Calculated properties

Ba2SnTiO6 (space group P4/mmm, #123) by DFT (LDA) -> theoretical energy gap 2.4 eV